Simulation summary

Compound & Symmetry & System & Theory & Remark & Result \\
\hline
Pt$_6$AuIn & No. 123 & - & SOGGA & - & density of states within about 0.4 eV of the Fermi level 0.842 states/eV per atom \\
Rh$_2$Si(001) surface & No. 62 & film thickness 11.1 Å & MACE-MPA-0 (machine-learned potential) & - & surface energy 2.30 J/m2 \\
K2Po & Fm-3m & - & r2SCAN & - & calculated band gap 2.05 eV \\
AuInTe$_2$(001) surface & No. 121 & film thickness 20.7 Å & MACE-MPA-0+D3(BJ) (machine-learned potential) & - & surface energy 0.26 J/m2 \\
La$_2$Rh$_2$Pd(100) surface & No. 71 & film thickness 4.6 Å & r²SCAN+SOC & doubtful: it includes the strain energy of another functional's geometry & surface energy 1.13 J/m2 \\
theta-aluminum oxide & - & hydrogen-on-oxygen substitution (site 2 of 3), 1 of 36 replaced & HSE06 & doubtful: it includes the strain energy of another functional's geometry & substitution energy 8.68 eV \\
silver(I) fluoride (AgF) & No. 194 & - & LDA & - & density of states within about 0.2 eV of the Fermi level 0.449 states/eV per atom; mean Fermi velocity 1.353 10⁵ m/s \\
Sc$_2$PdAu & No. 123 & - & r²SCAN+SOC & - & formation energy -0.92 eV/atom \\
BaScAuTe$_3$(001) surface & No. 11 & film thickness 9.6 Å & mBEEF & - & calculated band gap 1.07 eV \\
CuAsSe$_2$ & - & (100)-oriented film, thickness: approx. 8 Å, indexing: ordered cell, substitution: Bi for outermost As & HSE06 & - & ionization energy 4.70 eV \\
BaMnRuP2 & I-4m2 & - & WC & - & calculated band gap 0.00 eV \\
Co$_9$B$_2$CSn$_3$ & No. 164 & - & r²SCAN-L & doubtful: it includes the strain energy of another functional's geometry & formation energy 0.00 eV/atom \\
LiLa$_2$ReO$_6$ & No. 14 & neutral oxygen monovacancy (site 2 of 3), 40-atom simulation cell, with respect to the elemental phases & HSE06 & doubtful: it includes the strain energy of another functional's geometry & formation energy 4.72 eV \\
VSiSb & P4/nmm & - & PBEsol & - & density of states within about 0.4 eV of the Fermi level 0.299 states/eV per atom \\
In$_5$AlPSb$_5$ & No. 1 & neutral oxygen at an interstitial site, 36-atom simulation cell, with respect to the elemental phases & PBEsol+D3(BJ) & doubtful: it includes the strain energy of another functional's geometry & formation energy -2.45 eV \\
W3Si5C8 & Pm & neutral C vacancy (site 8 of 8), 64-atom cell & r2SCAN & - & density of states within about 0.4 eV of the Fermi level 0.320 states/eV per atom \\
Hf4AlGe7 & C2 & neutral Ge-on-Al antisite, 48-atom cell, from the pure elements & r2SCAN & - & formation energy 0.26 eV \\
CaBi(10$\bar{1}$0) surface & No. 194 & film thickness 8.4 Å & SG4 & doubtful & density of states within about 0.2 eV of the Fermi level 0.349 states/eV per atom \\
MgRuGa & Amm2 & - & HISS & - & calculated band gap 0.00 eV \\
BaCaMnTe$_3$ & No. 63 & - & AK13 & not the ground state & largest spin moment on one atom 4.435 μB \\
ordered In$_{0.5}$Ga$_{0.5}$P & No. 160 & neutral phosphorus antisite on the indium site (site 1 of 4), 48-atom simulation cell, with respect to the elemental phases & PBEsol & - & formation energy 1.95 eV \\
Ba3Au4 & Immm & - & MACE-MPA-0 (machine-learned potential) & - & volume 32.8 Å³/atom \\
Nb$_3$V$_3$CoRh & No. 146 & - & r2SCAN & - & transverse speed of sound in a polycrystal 3.369 km/s; elastic Debye temperature 456.9 K \\
Ti2Ta2Co4Al5Ni3 & Cm & - & PBEsol & - & density 7.933 g/cm³; mean distance to the nearest neighbour 2.422 Å; lattice constant a 8.961 Å; lattice constant b 5.478 Å; lattice constant c 8.842 Å; β of the conventional cell 104.3 ° \\